Simulation summary

[DFT-LDA] Cu3Al (space group Pm-3m), on the lattice of Ni3Al: density of states N(E) averaged over approximately EF ± 0.2 eV = 0.272 states/eV per atom, average vF = 11.03 10⁵ m/s
[GGA-PBEsol] BiPSe3 (space group P21/m), on the lattice of BiAsSe3 (remark: doubtful: the gap is so narrow that the bands may be inverted): hole effective mass mh* harmonically averaged over directions = 0.677 mₑ
[MACE-MPA-0 (machine-learned potential)] TaCoNiAl5 (space group Pmm2): bulk modulus K = 147 GPa
[GGA-PBEsol] iron distannide (space group Fddd), AFM, alternating (001) planes: density of states N(E) averaged over approximately EF ± 0.4 eV = 0.760 states/eV per atom, largest local spin magnetic moment μ_spin = 1.625 Bohr magnetons, total energy with respect to the ferromagnetically initialised solution = 0.95 meV per Fe atom [experiment: FeSn2 (tetragonal, I4/mcm): ordered moment = 1.6 μB (for Fe, neutron diffraction)]
[LAK] LuYTl6 (space group P4/mmm): density of states N(E) averaged over approximately EF ± 0.2 eV = 0.443 states/eV per atom
[TM] Bi2GeO5 (space group Cmc21), +2% biaxial (100) strain at constant perpendicular cell length: calculated band-gap energy = 2.51 eV [experiment: Bi2GeO5 (orthorhombic, Cmc21): optical gap = 3.35 eV (powder, nanostructure, from absorption edge near 370 nm, nanosheet microflowers, UV-vis diffuse reflectance)]
[HSE06+D3(BJ)] C12H10CuN12 (space group P-1), biaxially strained by +1.5% in the (001) plane: magnetization M = 0.03 Bohr magnetons per atom
[r²SCAN] Ni8AgAu3 (space group P-6m2) (remark: doubtful: it includes the strain energy of another functional's geometry): E_f = 0.28 eV per atom